Simulation summary

* Ta2NbTe6 (No. 12): r2SCAN+rVV10 bulk modulus B_0 40 GPa
* Zr5Sn3C (No. 193): DFT-r2SCAN bulk modulus B_0 120 GPa